Co$_2$Ge$_3$ [#15], (010) facet, film 4.9 angstroms in thickness / hybrid DFT (HSE06) (remark: doubtful: it includes the strain energy of another functional's geometry) / surface energy σ: 1.2 J m⁻²
Nb$_3$Ta$_2$C$_2$N$_3$ [#156] / HSE12s / average DOS within approximately ±0.4 eV of the Fermi level: 0.369 states/eV per atom
CuKTe [#194], (11$\bar{2}$0) facet, film 8.8 angstroms in thickness / DFT-PBEsol / surface energy σ: 0.4 J m⁻²
Sc$_4$GeO$_8$ [#12] / hybrid DFT (HSE06) / calculated largest eigenvalue gap in the neighborhood of the Fermi level: 5.204 eV / calculated occupied-unoccupied gap: 5.204 eV
BiCu$_2$Ag$_2$Sr$_4$As$_3$ [#44] / DFT-PBEsol / cell volume per atom: 24 Å3/atom
YHOS [#11], (010) facet, film 7.7 angstroms in thickness / hybrid DFT (HSE06) / E$_{vac}$ − E$_{VBM}$: 5.7 eV
TlDySe$_2$ [#166] / DFT-PBEsol (remark: doubtful) / average DOS within approximately ±0.2 eV of the Fermi level: 1.608 states/eV per atom
Pd$_{12}$PtCuTa$_2$ [#139] / DFT-PBEsol / c$_{33}$: 289.7 GPa / c$_{44}$: 121.4 GPa / largest normal-mode wavenumber at the simulation cell's Brillouin-zone center: 222.3 cm-1 / Voigt-Reuss-Hill Poisson ratio ν$_{VRH}$: 0.336 / longitudinal wave speed c$_L$ in a polycrystal: 4.935 km s⁻¹ / transverse elastic wave velocity in the polycrystal: 2.455 km s⁻¹
Pd$_4$W [#87], (001) facet, film 9.6 angstroms in thickness / r2SCAN+SOC (remark: doubtful: it includes the strain energy of another functional's geometry) / surface energy σ: 2.3 J m⁻²
Sn$_2$Ir$_2$Ba [#129], (100) facet, film 6.8 angstroms in thickness / r2SCAN+D3(BJ)-ATM / average DOS within approximately ±0.2 eV of the Fermi level: 0.478 states/eV per atom
Ir2Pt2Ni3 [C2/m] / HISS / average DOS within approximately ±0.4 eV of the Fermi level: 0.399 states/eV per atom / spin polarisation in the vicinity of the Fermi level: 1.49 % / largest local magnetic moment (spin contribution): 1.384 μB
ScPtAg [P4/nmm] / DFT (r2SCAN) / a: 3.506 Å / c: 8.782 Å
Mg2Ga9Al [P4/mmm], neutral Mg vacancy, 24-atom cell, from the pure elements / DFT-PBEsol / formation energy: 0.7 eV
rhombohedral BiAlO3 [R3c], Se substituting for Bi, 1 in 8 / DFT (r2SCAN) / substitution energy: 4.4 eV
CuAg$_2$Au$_5$ [#12], neutral native Cu interstitial, vs. pure elements, 32 atoms/cell / r2SCAN+SOC (remark: doubtful: it includes the strain energy of another functional's geometry) / formation energy: 1.6 eV
B11 TiAg [P4/nmm] / vdW-DF2 / average DOS within approximately ±0.4 eV of the Fermi level: 0.702 states/eV per atom
GaNi$_2$Ca$_2$C [#71], (100) facet, film 6.0 angstroms in thickness / r2SCAN+rVV10 / work function: 3.8 eV
Ir$_4$FeRu$_4$ [#139], (101) facet, film 3.4 angstroms in thickness / PET-OMat-S (machine-learned potential) / surface energy σ: 2.9 J m⁻²
hafnium oxide [#31], (100) facet, film 6.8 angstroms in thickness / DFT (r2SCAN) (remark: doubtful: two programs disagree under PBEsol) / calculated E$_g$: 4.2 eV; vs experiment: bulk HfO2 (phase not stated): band gap 6.0 eV
AgZr$_2$Sc$_2$ [#139] / DFT-PBEsol / cell volume per atom: 21 Å3/atom
ordered Hf$_{0.5}$Ti$_{0.5}$MoN [#6], neutral Mo-on-Ti antisite, 24-atom simulation cell / DFT-PBEsol (remark: doubtful: the average over energy may be far from the value at the Fermi level itself, and can even change the other way) / average DOS within approximately ±0.4 eV of the Fermi level: 0.493 states/eV per atom
Ir$_2$Sr$_2$Si [#15] / v2-sregTM / average DOS within approximately ±0.2 eV of the Fermi level: 0.358 states/eV per atom
Rh2AgCu3 [P4/mmm] / PBEsol+DMFT / largest lasting magnetic moment of any d shell in the paramagnetic regime: 0.277 μB / max. instantaneous d moment: 1.217 μB / quasiparticle mass renormalization: 1.295
ordered In$_{0.2}$Ga$_{0.8}$As [#8] / hybrid DFT (HSE06) / calculated largest eigenvalue gap in the neighborhood of the Fermi level: 0.979 eV / calculated occupied-unoccupied gap: 0.979 eV; vs experiment: In0.2Ga0.8As (alloy, F-43m): band gap 1.13 eV (film, 300 K, direct, epitaxial single crystal on (100) GaAs, n = 1e17 to 1e18 cm-3, electroreflectance)